Simulation summary

1. amorphous ZrO2 on amorphous Al2O3, O vacancy (charge 0; 5.6 Å into the amorphous ZrO2 from the interface; nearest its centre are Zr at 2.3 Å, O at 2.3 Å and Zr at 2.3 Å) in a stack: PBEsol on HSE06 geometries (remark: atoms' shifts narrowly missed their lab check; one small model of the interface) defect-induced chemical shift of the zirconium 3d binding energy (initial state, one atom, lower-valued of 2 environments at 2.3 Å from the defect centre) -0.36 eV, initial-state Zr 3d core-level shift (CLS) in binding energy due to the defect for a single atom at 2.3 Å from its centre (higher in value of 2 inequivalent sites there) -0.18 eV, initial-state O 1s binding energy shift due to the defect, for a single atom 2.3 Å from the defect centre 0.21 eV, initial-state Zr 3d binding energy shift due to the defect, for a single atom 2.6 Å from the defect centre -0.14 eV, initial-state O 1s binding energy shift due to the defect, for a single atom 2.7 Å from the defect centre 0.19 eV, initial-state O 1s binding energy shift due to the defect, for a single atom 2.8 Å from the defect centre 0.05 eV
2. wurtzite AlN (space group P63mc), Ti on Al's site next to interstitial H, charge -1, spin 1/2, about Cs symmetry, nucleus: N with 3 Al at 1.85 to 1.87 Å and 1 Ti at 2.09 Å, 2.09 Å from the atom with the most spin: HSE nitrogen-14 hyperfine interaction tensor eigenvalue closest to zero -0.62 MHz, principal component of A(¹⁴N) with the second-largest magnitude -3.42 MHz, largest-magnitude principal component of the nitrogen-14 hyperfine interaction -3.93 MHz, core-polarization contribution to the ¹⁴N isotropic hyperfine coupling constant -0.20 MHz
3. antipolar orthorhombic (Pbca) ZrO₂ where Sr occupies 3.12% of the cation sites and the O sublattice has 1.56% compensating and 3.12% uncompensated vacancies, fully relaxed, single Zr₃₁SrO₆₁ SQS: GGA-PBEsol (remark: not checked against measurements) theoretical band gap E_g (counting any defect levels) 0.9 eV
4. wurtzite InN (space group P63mc), W on In's site, charge +3: r²SCAN W off-centering distance d_off 0.00 Å
5. hydroxylated monoclinic HfO2(-111), with 2.3 terminal OH and 2.3 bridging OH per nm², surface Hf atom (bonded to 6 O, and to C and Zn of the adsorbate; 1.6 Å below the adsorbate-free surface's top heavy atom) beside intact adsorbed ZnMe2, coverage 0.76 per nm²: r2SCAN ΔSCF on r2SCAN+rVV10 geometries (remark: its lab check passed, but had no case like this; less sure for a transition metal in a compound) Hf 4f7/2 core-level shift with respect to the substrate line 0.18 eV, ΔBE_initial(Hf 4f7/2) vs. substrate peak 0.16 eV, final-state relaxation term in BE(Hf 4f7/2) − BE(substrate Hf 4f7/2) 0.02 eV
6. rhodium aluminide (space group Pm-3m, no. 221), randomly placed W atoms on Rh sites, concentration 12% on the rhodium sublattice, 6.1 per 100 sites overall: GGA-PBEsol ρ 8.66 g/cm3, relative volume difference from the pristine crystal with the same number of sites (uncertain by 0.5 percentage points or more) 2.2 %
7. bare Au(111), ordered monolayer of the sulfonic acid C8H18O3S (R-SO3H → RSO3* + ½ H2, R = octyl), 4.58 molecules per nm², 1 per cell: BEEF-vdW on rev-vdW-DF2 geometries (remark: not checked against measurements; without the herringbone reconstruction) grafting energy per molecule from the vapour onto the ungrafted surface (favourable when negative) -0.28 eV, bare-substrate work function 5.34 eV
8. InGaZnO4 (space group P2/m), Mg on Zn's site next to a vacancy of In, with its cations ordered, on the In site with 6 O neighbours at a mean 2.19 Å, net spin 2 μB at charge -1 and 1 μB at charge -2: HSE06 + one-dimensional multiphonon theory (remark: the same atoms are lower as another defect; the carrier changes its orbital on the way; from an extrapolated curve; near or past the s-wave limit, so it only shows fast capture; such values missed their lab check badly, and real capture can be far faster) direct multiphonon hole capture cross-section at room temperature, charge state -2 1.7e-13 cm², direct multiphonon hole capture cross-section at 150 K, charge state -2 3.2e-13 cm², direct multiphonon hole capture cross-section at 450 K, charge state -2 1.1e-13 cm², direct multiphonon rate coefficient for hole capture at room temperature into the defect with initial charge q = -2 1.4e-06 cm³/s, thermal activation energy of σ_p near 300 K, hole capture by the defect in charge state -2 -0.02 eV
9. Ni3Si (space group Pm-3m), Co migration by the vacancy mechanism, on Ni's site, paired with a vacancy of Ni: RPBE on r2SCAN geometries (remark: not checked against measurements) vacancy–solute binding energy, positive for attraction 0.03 eV
10. Mg diffusion along the Cu(111)/O-terminated α-quartz SiO₂(0001) coincidence interface, 4:1 lattice match, 0° rotation, strains of 2.8% and 2.8% in SiO₂: RPBE (remark: the same calculation in r2SCAN missed its lab check; an idealized interface; the defect probably lies lower away from the interface) segregation energy, E_seg, with respect to the most stable bulk site in Cu (negative for attraction) -2.66 eV
11. beta-gallium oxide (space group C2/m, no. 12), defect pair of interstitial Li and Be incorporated on the Ga sublattice, charge +1, spin 1/2, on the Ga site with 4 O at a mean 1.84 Å, about Cs symmetry, nucleus: O with 4 Ga at 1.89 to 2.11 Å, 2.63 Å from the atom with the most spin, mean of 2 alike: r2SCAN on HSE06 geometries quadrupolar coupling constant χ of oxygen-17 -2.20 MHz, integrated spin magnetization in the atom's Voronoi volume 0.049 electrons
12. tetragonal (P42/nmc) ZrO2 with Sc on 12.5% of the cation sites and compensating vacancies on 3.12% of the O sites, clamped to the polar phase's (111) plane at 0% biaxial strain, in its own lowest orientation, one quasi-random Zr28Sc4O62 cell: LDA (remark: not checked against measurements) direction-averaged optical permittivity 5.49
13. stibnite antimony trisulfide (space group Pnma, no. 62), interstitial Na, using elemental reference phases for the atomic chemical potentials: HSE (remark: a lower state may be missing; not checked against measurements) E_form (E_F at midgap) -1.10 eV, most stable charge state with the Fermi level at midgap 1 e, formation energy at the VBM for charge state +1 -2.02 eV
14. aqueous-phase reaction between S(O)₂(OH)(OOH) and SiH(OH)(SiH₃)₂ forming H₂SO₄ and SiH(OH)(SiH₃)(OSiH₃), undissociated species, c = 1 mol/L, pure H2O as implicit solvent only: ωB97M-V/C-PCM//B3LYP-D4 (remark: checked against only a few measurements) Gibbs free energy of reaction at 25 °C -550.6 kJ/mol
15. 2H-MoSe₂ (space group P63/mmc) with P replacing 1% of the Se atoms (3.2×10²⁰ cm⁻³), layered bulk, periodic dopants (q = 0), undoped r2SCAN+rVV10 cell, w/o SOC: TASK on r2SCAN+rVV10 geometries (remark: the same calculation in HSE06 missed its lab check) optical effective mass along c of the undoped host in the rigid-band approximation at the same hole concentration 1.13 m_0, optical mass for E ⊥ c in the rigid-band model of the undoped crystal at matched hole density 0.826 m_0
16. niobium disilicide (space group P6₂22, no. 180), Y incorporated on the Nb sublattice: optB86b-vdW on r2SCAN geometries (remark: not checked against measurements) solution energy of Y relative to bulk Y and bulk Nb 1.47 eV